Simulation summary

NbSi₃CGe₃ in Pmm2 / HSE06 hybrid DFT / volume: 19 Å³ per atom
Hg2STe in R3m / r²SCAN+D3(BJ) / volume: 30 Å³ per atom